First-principles data

## interstitial C atom close to the interface between SiO₂ and 4H-SiC(11-20), 6.4 Å into the 4H-SiC from interface 1, bonded to 1 C + 2 Si at charge +2, bonded to 1 C + 3 Si at charge -2
HSE results
remark: one site in one model; this method missed its lab check
isotropic C-13 hyperfine coupling of the atom with the most spin (charge state -1): 31.6 MHz

## Si3≡C• dangling bond near the Al₂O₃/4H-SiC(0001) interface, 1.0 Å into the 4H-SiC from interface 2, the C face, (000-1), of 4H-SiC against Al2O3
HSE results
remark: one site in one model; this method missed its lab check
isotropic C-13 hyperfine coupling of the atom with the most spin (charge state 0): 88.6 MHz